VW3CN3 (P3m1), (11-20) surface, 5.7 Å film by r2SCAN → average nearest-neighbor distance 2.042 Å, slab thickness between the outermost nuclei 4.155 Å, shortest interatomic distance 1.930 Å
Li₃Tl₂Br₅ (C2/m) by r2SCAN → electron band mass 0.63 m_e
MgScRhZn (F-43m), Pd substituting for Rh, 1 in 8 by r²SCAN+SOC → density of states within about 0.4 eV of the Fermi energy 0.560 states/eV per atom
(100)-oriented CdHg₂S₃ surface (Imm2), 6.2 Å thin film by HSE06 → ionization potential (IP) 6.2 eV